{"formula": "the reaction CH3C(CH2)OH* + O* → CH3C(CH)OH* + OH* on Ru(0001)", "xc": "RPBE//rev-vdW-DF2", "activation barrier from the separately adsorbed reactants [eV]": 1.38}